Computed values

Task: estimate the binary-encounter-Bethe (BEB) theory on G0W0 levels//ωB97X-D3(BJ) result for gaseous SiF(OH)3 (name: fluorotrihydroxysilane) (remark: not checked against measurements).
Answer: total electron-impact ionization cross section at 200 eV 8.06 Å², total electron-impact ionization cross section at 500 eV 5.10 Å² and total electron-impact ionization cross section at 1000 eV 3.19 Å²

Q: What does binary-encounter-Bethe (BEB) theory on G0W0 levels//ωB97X-D3(BJ) give for gaseous GeH2F2 (name: difluorogermane) (remark: not checked against measurements)?
A: The total electron-impact ionization cross section at 200 eV is 5.07 Å², the total electron-impact ionization cross section at 500 eV is 3.21 Å² and the total electron-impact ionization cross section at 1000 eV is 2.01 Å².

Q: What does binary-encounter-Bethe (BEB) theory on G0W0 levels//ωB97X-D3(BJ) give for gaseous MoO2H2 (name: dihydridodioxomolybdenum) (remark: not checked against measurements)?
A: The total electron-impact ionization cross section at 200 eV is 6.90 Å², the total electron-impact ionization cross section at 500 eV is 4.26 Å² and the total electron-impact ionization cross section at 1000 eV is 2.64 Å².